{"compound": "Ti2CrCN2", "space_group": "Fmm2", "system": "at 12 GPa", "method": "PBEsol", "total magnetic moment per atom [μB per atom]": 0.0}
{"compound": "Ag4InGaAl2S8", "space_group": "Amm2", "method": "r²SCAN", "remark": "doubtful", "direction-averaged hole mass m_h (harmonic mean) [mₑ]": 1.032}
{"compound": "KBaMo6Se6", "space_group": "P-6", "method": "PBEsol", "remark": "without LO-TO splitting", "highest optical phonon frequency at Γ [1/cm]": 290}
{"compound": "WPd8", "space_group": "I4/mmm", "system": "at the lattice parameters of WRu8", "method": "mTASK", "density of states within about 0.2 eV of the Fermi energy [states/eV per atom]": 0.605}
{"compound": "tin(II) diphosphate", "space_group": "P21/c", "system": "at the lattice parameters of Cu2P2O7", "method": "r²SCAN", "calculated E_g^dir [eV]": 2.894}
{"compound": "In3Ga2N5", "space_group": "C2/m", "method": "r²SCAN", "calculated E_g^dir [eV]": 1.026}
{"compound": "Sb2As2Se3Te3", "space_group": "R3m", "method": "rev-vdW-DF2", "atomic volume [A^3/atom]": 28}
{"compound": "C3H3IN2O3", "space_group": "P21/m", "system": "at 4.5 GPa", "method": "r²SCAN+D3(BJ)", "longest H–neighbour distance in the first coordination sphere [Å]": 1.088, "relative change in volume ΔV/V_0 [%]": -19.45}